Simulation summary

| Compound | System | Theory | Remark | Result |
|---|---|---|---|---|
| In-Ga-Zn oxide (amorphous, 2:1:1 metal atomic ratio) | O atom (neighbours Ga at 2.03 Å (which has 5 O), In at 2.03 Å (4 O), In at 2.14 Å (5 O), In at 2.39 Å (7 O); 2.75 Å from the defect) at an O vacancy (charge +2; the missing O was bonded to 3 In and 1 Zn; nearest metals In at 2.4 Å, Zn at 2.5 Å, In at 2.6 Å, In at 2.6 Å and In at 3.4 Å) | LAK on r2SCAN geometries | such values missed their lab check; a learned potential made the glass | quadrupole coupling C_Q of ¹⁷O 3.47 MHz; field-gradient asymmetry η 0.43 |
| amorphous indium zinc oxide with an atomic In:Zn ratio of 1:3 | O atom (bonded to 2 In and 2 Zn at 2.07 to 2.29 Å), quenched structure 3, no defects | r2SCAN | such values missed their lab check; a learned potential made the glass | quadrupole coupling C_Q of ¹⁷O -2.34 MHz; field-gradient asymmetry η 0.40 |
| InGaZnO4 in the amorphous state | O atom (bonded to 1 In and 2 Ga; to 1 In and 3 Ga without the defect; 2.52 Å from the defect) at an O vacancy (charge +2; the missing O was bonded to 2 In and 1 Ga; nearest metals Ga at 2.4 Å, In at 2.5 Å, In at 2.5 Å, Ga at 3.0 Å and Zn at 3.1 Å) | r2SCAN | such values missed their lab check; a learned potential made the glass | quadrupole coupling C_Q of ¹⁷O 3.72 MHz; field-gradient asymmetry η 0.61 |
| In-Ga-Zn oxide (amorphous, 2:2:1 metal atomic ratio) | O atom (bonded to 2 In and 1 Ga at 1.80 to 2.10 Å), quenched structure 2, no defects | r2SCAN | such values missed their lab check; a learned potential made the glass | quadrupole coupling C_Q of ¹⁷O 5.21 MHz; field-gradient asymmetry η 0.29 |
| amorphous indium gallium oxide with an atomic In:Ga ratio of 1:1 | O atom (bonded to 2 In and 1 Ga at 1.86 to 2.18 Å), quenched structure 3, no defects | LAK on r2SCAN geometries | such values missed their lab check; a learned potential made the glass | quadrupole coupling C_Q of ¹⁷O 5.57 MHz |
| Ga2O3 in the amorphous state | O atom (of a hydroxyl; neighbours Ga at 1.92 Å (which has 4 O), Ga at 1.93 Å (5 O); H at 0.968 Å; 0.97 Å from the defect) at interstitial H (charge +1; as a hydroxyl; nearest metals Ga at 2.5 Å, Ga at 2.6 Å, Ga at 2.9 Å, Ga at 3.0 Å and Ga at 3.3 Å) | HSE06 on r2SCAN geometries | such values missed their lab check; a learned potential made the glass; the sign means little, as η is near 1 | quadrupole coupling C_Q of ¹⁷O 7.54 MHz; field-gradient asymmetry η 0.90 |
| amorphous In-Ga-Zn oxide (In:Ga:Zn = 4:2:3) | O atom (bonded to 1 In, 1 Ga and 1 Zn at 1.82 to 2.11 Å), defect-free, quenched sample 5 | HSE06 on r2SCAN geometries | such values missed their lab check; a learned potential made the glass | quadrupole coupling C_Q of ¹⁷O 6.30 MHz |
| In2O3 in the amorphous state | O atom (bonded to 4 In at 2.05 to 2.30 Å), quenched structure 1, no defects | HSE06 on r2SCAN geometries | such values missed their lab check; a learned potential made the glass | quadrupole coupling C_Q of ¹⁷O 2.32 MHz |
| amorphous In-Ga-Zn oxide (In:Ga:Zn = 5:1:3) | O atom (bonded to 1 In, 1 Ga and 2 Zn; 2.52 Å from the defect) at an O vacancy holding two H (charge +2; as one H on metal and a hydroxyl; the missing O was bonded to 3 In and 1 Ga; nearest metals Ga at 1.8 Å, In at 2.3 Å, In at 2.3 Å, In at 2.3 Å and In at 3.5 Å) | LAK on r2SCAN geometries | such values missed their lab check; a learned potential made the glass | quadrupole coupling C_Q of ¹⁷O 2.86 MHz |
| In-Ga-Zn oxide (amorphous, 1:2:1 metal atomic ratio) | O atom (neighbours Ga at 1.84 Å (which has 4 O), Ga at 1.90 Å (4 O), In at 2.13 Å (5 O); 3.38 Å from the defect) at an O vacancy holding one H (charge -1; as H on metal; the missing O was bonded to 3 In and 1 Ga; nearest metals Ga at 2.3 Å, In at 2.3 Å, In at 2.4 Å, In at 2.5 Å and Zn at 3.1 Å) | r2SCAN | such values missed their lab check; a learned potential made the glass; it may ionize in a larger cell; metals trap two of the electrons, and in HSE06 such forms are almost never as stable as charge +1; includes a lasting rearrangement of the glass | quadrupole coupling C_Q of ¹⁷O 5.62 MHz; field-gradient asymmetry η 0.36 |
| In-Ga-Zn oxide (amorphous, 3:1:1 metal atomic ratio) | O atom (bonded to 3 In and 1 Zn; 3.22 Å from the defect) at an O vacancy (charge 0; the missing O was bonded to 3 In; nearest metals In at 1.7 Å, In at 1.8 Å, In at 2.2 Å, In at 3.2 Å and Ga at 3.6 Å) | r2SCAN | such values missed their lab check; a learned potential made the glass | quadrupole coupling C_Q of ¹⁷O 2.21 MHz; field-gradient asymmetry η 0.23 |
| amorphous indium gallium oxide with an atomic In:Ga ratio of 2:1 | O atom (bonded to 3 In and 1 Ga; to 4 In without the defect; 3.58 Å from the defect) at interstitial H (charge +1; as a hydroxyl; nearest metals Ga at 2.5 Å, Ga at 2.6 Å, In at 2.7 Å, In at 2.8 Å and In at 2.9 Å) | r2SCAN | such values missed their lab check; a learned potential made the glass | quadrupole coupling C_Q of ¹⁷O -2.17 MHz; field-gradient asymmetry η 0.45 |
| amorphous indium zinc oxide with an atomic In:Zn ratio of 2:1 | O atom (bonded to 4 In; 2.97 Å from the defect) at interstitial H (charge -1; as H on metal; nearest metals In at 1.8 Å, In at 2.1 Å, In at 2.7 Å, Zn at 3.1 Å and Zn at 3.4 Å) | HSE06 on r2SCAN geometries | such values missed their lab check; a learned potential made the glass; usually not the lowest form at this charge | quadrupole coupling C_Q of ¹⁷O -1.96 MHz |
| amorphous In-Ga oxide (In:Ga = 3:1) | O atom (bonded to 3 In; to 4 In without the defect; 3.50 Å from the defect) at an O vacancy (charge +2; the missing O was bonded to 2 In and 1 Ga; nearest metals In at 2.4 Å, In at 2.5 Å, Ga at 3.0 Å, In at 3.2 Å and Ga at 3.4 Å) | r2SCAN | such values missed their lab check; a learned potential made the glass | quadrupole coupling C_Q of ¹⁷O 2.78 MHz; field-gradient asymmetry η 0.38 |
| In-Ga-Zn oxide (amorphous, 1:1:2 metal atomic ratio) | O atom (bonded to 1 Ga and 3 Zn at 1.85 to 2.24 Å), quenched structure 6, no defects | HSE06 on r2SCAN geometries | such values missed their lab check; a learned potential made the glass | quadrupole coupling C_Q of ¹⁷O -2.91 MHz |
| In-Ga-Zn oxide (amorphous, 4:1:1 metal atomic ratio) | O atom (bonded to 2 In and 1 Ga; 2.92 Å from the defect) at interstitial H (charge -1; as a hydroxyl; nearest metals Zn at 2.3 Å, Ga at 2.5 Å, In at 2.5 Å, Zn at 2.7 Å and Ga at 2.8 Å) | HSE06 on r2SCAN geometries | such values missed their lab check; a learned potential made the glass; it may ionize in a larger cell; metals trap two of the electrons, and in HSE06 such forms are almost never as stable as charge +1 | quadrupole coupling C_Q of ¹⁷O 4.89 MHz |